Q: What does LAK give for Ru4As6BiP (space group Cm) (remark: doubtful: it includes the strain energy of another functional's geometry)?
A: The formation energy referenced to the Pm phases of Ru2As3P and Ru2As3Bi is 14.62 meV atom⁻¹.